First-principles data

r2SCAN meta-GGA run on Ti solute at the Σ11 (113)/[1-10] symmetrical tilt grain boundary of bcc Mo, most stable solute configuration, Γ = 1/0.99 atoms/nm² finished: distance from the Ti solute to the nearest Mo atom = 2.68 Å, Bader charge of solute Ti = 1.31 e, Hirshfeld magnetic moment of the Ti solute = 0.00 μ_B, Voronoi volume of the Ti solute = 20.2 Å^3